Calculated properties

Within SevenNet-0 (machine-learned potential), HfTi2N2O (I4mm) is found to have a single-crystal elastic constant C11 of 404.1 GPa, a single-crystal elastic constant C12 of 323.5 GPa, a single-crystal elastic constant C13 of 152.0 GPa, a single-crystal elastic constant C33 of 427.8 GPa and a single-crystal elastic constant C44 of -8.21 GPa.
the CoNiSi4(100) surface (C2/m) (12.3 Å thick) was studied in PBE (remark: doubtful: it includes the strain energy of another functional's geometry), where its surface formation energy equals 1.34 J/m2.